Simulation summary

the gas-phase insertion GeCl4 + SiCl2 → GeCl3SiCl3 by transition-state theory with Eckart tunneling on PW6B95-D3(BJ)//ωB97X-D3(BJ) (remark: the same calculation in ωB97M-V missed its lab check on rates; may be far slower at low pressure) -> log10 of the high-pressure-limit rate constant (cm³ molecule⁻¹ s⁻¹) at 100 °C -18.4, log10 of the high-pressure-limit rate constant (cm³ molecule⁻¹ s⁻¹) at 200 °C -17.6, log10 of the high-pressure-limit rate constant (cm³ molecule⁻¹ s⁻¹) at 300 °C -17.1, log10 of the high-pressure-limit rate constant (cm³ molecule⁻¹ s⁻¹) at 400 °C -16.7
Ag (space group Fm-3m), Cr on Ag's site by DFT-PBEsol (remark: this method missed its lab check) -> relaxation volume ΔV_rel -1.0 Å3, biaxial strain coefficient of the formation energy, (111) plane, tensile strain positive 8 meV/%, formation energy change per unit tensile strain under [100] uniaxial stress 1 meV/%
amorphous In-Ga oxide (In:Ga = 1:1), In atom (neighbours O at 2.05, 2.09, 2.16, 2.22 and 2.23 Å; nearest metal In at 3.29 Å; 1.92 Å from the defect) at an O vacancy (charge +2; the missing O was bonded to 3 In; nearest metals In at 1.9 Å, In at 2.3 Å, In at 2.4 Å, In at 3.1 Å and Ga at 3.2 Å) by DFT (r2SCAN) (remark: such values missed their lab check, which had only other elements; a learned potential made the glass) -> QCC C_Q for In-115 99 MHz, ηQ 0.77
polar orthorhombic (Pca21) ZrO2 with Pb on 9.38% of the cation sites and compensating vacancies on 4.69% of the O sites, stress-free, one quasi-random Zr29Pb3O61 cell, single domain, axis 1 the long one and 3 along the polarization as counted from fluorite by r²SCAN+rVV10 (remark: not checked against measurements) -> stress-form piezoelectric constant (e33) -1.65 C/m2, stress-form piezoelectric constant (e31) -1.78 C/m2, stress-form piezoelectric constant (e32) -2.58 C/m2, stress-form piezoelectric constant (e15) -0.29 C/m2, stress-form piezoelectric constant (e24) 0.62 C/m2